Simulation summary

* 3C-SiC in F-43m, Gd on C's site, charge +3, Gd relaxed off the site, no free-carrier scattering, 1e20 defects/cm³: HSE06 (partly with r²SCAN force constants) + T-matrix and Boltzmann transport (remark: the same calculation in r2SCAN missed its lab check on dopants that give free carriers; the defect's scattering is probably a little low; may not be converged in the phonon mesh; from a small supercell, whose images affect the defect strongly) lattice thermal conductivity (LTC) at T = 200 K 115 W/(m·K), lattice thermal conductivity (LTC) at T = 400 K 90.9 W/(m·K), lattice thermal conductivity (LTC) at T = 600 K 75.0 W/(m·K)
* β-Ga2O3 in C2/m, As on Ga's site, octahedral Ga site, neutral, 1e20 defects/cm³, averaged over directions: r²SCAN + T-matrix and Boltzmann transport (remark: this method missed its lab check) lattice thermal conductivity (LTC) at T = 200 K 26.3 W/(m·K), lattice thermal conductivity (LTC) at T = 400 K 12.3 W/(m·K), lattice thermal conductivity (LTC) at T = 600 K 8.12 W/(m·K)
* cubic BN, Si_B, charge +1, no free-carrier scattering, 1e20 defects/cm³: HSE06 (partly with r²SCAN force constants) + T-matrix and Boltzmann transport (remark: the same calculation in r2SCAN missed its lab check on dopants that give free carriers; the defect's scattering is probably a little low) lattice thermal conductivity (LTC) at T = 200 K 1100 W/(m·K), lattice thermal conductivity (LTC) at T = 400 K 424 W/(m·K), lattice thermal conductivity (LTC) at T = 600 K 328 W/(m·K)
* wurtzite GaN, Nb_Ga, charge +2, no free-carrier scattering, 1e20 defects/cm³, averaged over directions: PBEsol (partly with r²SCAN force constants) + T-matrix and Boltzmann transport (remark: the same calculation in r2SCAN missed its lab check on dopants that give free carriers; the defect's scattering is probably a little low; from a small supercell, whose images affect the defect strongly) lattice thermal conductivity (LTC) at T = 200 K 220 W/(m·K), lattice thermal conductivity (LTC) at T = 400 K 108 W/(m·K), lattice thermal conductivity (LTC) at T = 600 K 73.7 W/(m·K)
* corundum (Al₂O₃), Sc_Al, neutral, 1e20 defects/cm³, averaged over directions: PBEsol (partly with r²SCAN force constants) + T-matrix and Boltzmann transport (remark: the same calculation in r2SCAN missed its lab check) lattice thermal conductivity (LTC) at T = 200 K 56.9 W/(m·K), lattice thermal conductivity (LTC) at T = 400 K 22.9 W/(m·K), lattice thermal conductivity (LTC) at T = 600 K 15.0 W/(m·K)
* zinc-blende Ge₀.₅Si₀.₅, Zr_Ge, ordered model, neutral, Zr relaxed off the site, 1e20 defects/cm³: r²SCAN + T-matrix and Boltzmann transport (remark: this method missed its lab check; the real, disordered material conducts heat much less well) lattice thermal conductivity (LTC) at T = 200 K 58.0 W/(m·K), lattice thermal conductivity (LTC) at T = 400 K 34.9 W/(m·K), lattice thermal conductivity (LTC) at T = 600 K 26.7 W/(m·K)
* beta-Si₃N₄ in P6₃/m, no. 176, Oᵢ, charge -2, no free-carrier scattering, 1e20 defects/cm³, averaged over directions: PBEsol (partly with r²SCAN force constants) + T-matrix and Boltzmann transport (remark: the same calculation in r2SCAN missed its lab check on dopants that give free carriers; the defect's scattering is probably a little low; this method makes the pure crystal's conductivity far too high) lattice thermal conductivity (LTC) at T = 200 K 135 W/(m·K), lattice thermal conductivity (LTC) at T = 400 K 69.5 W/(m·K), lattice thermal conductivity (LTC) at T = 600 K 47.8 W/(m·K)
* alpha-Ge, Pᵢ, charge +1, no free-carrier scattering, 1e20 defects/cm³: r²SCAN + T-matrix and Boltzmann transport (remark: this method missed its lab check on dopants that give free carriers) lattice thermal conductivity (LTC) at T = 200 K 26.0 W/(m·K), lattice thermal conductivity (LTC) at T = 400 K 17.6 W/(m·K), lattice thermal conductivity (LTC) at T = 600 K 13.4 W/(m·K)